DFT-PBEsol run on rhombohedral zinc orthosilicate(21-31) (R-3, #148) finished: ionization potential = 6.52 eV
r2SCAN+D4 run on LiAgSe (R-3m) finished: volume = 19.9 A^3/atom